r2SCAN gives the (10$\bar{1}$0) surface of 4H-zinc(II) sulfide (10.0 Å thin film) an IP of 6.09 eV. Experiment gives ZnS (phase not stated) an ionisation energy of 7.5 eV (photothreshold).

HSE06 predicts that a freestanding sheet of BiSbTe$_{3}$ has an IP of 5.57 eV.

PBEsol gives the (0001) surface of β-trisilicon tetranitride (P6$_{3}$/m) (5.9 Å thin film) an IP of 6.21 eV.

PBE+D3(BJ) gives the (11$\bar{2}$0) surface of ordered Cd$_{0.4}$Zn$_{0.6}$S (R3m) (7.8 Å thin film) an IP of 6.12 eV.

PBEsol predicts that the (100) surface of potassium aluminum tetrafluoride (I$\bar{4}$m2) (7.3 Å thin film) has an IP of 9.06 eV.

PBEsol predicts that the (100) surface of ZnNaAs (P4/nmm) (10.3 Å thin film) has an IP of 3.70 eV.

PBE predicts that the (110) surface of zinc-blende Sn$_{0.5}$Ge$_{0.5}$ (H-capped slab of thickness 11.0 Å) has an IP of 4.49 eV.

PBE+D3(BJ) predicts that a freestanding sheet of ordered In$_{0.5}$Ga$_{0.5}$S (R3m) (1L) (remark: doubtful) has an IP of 6.55 eV.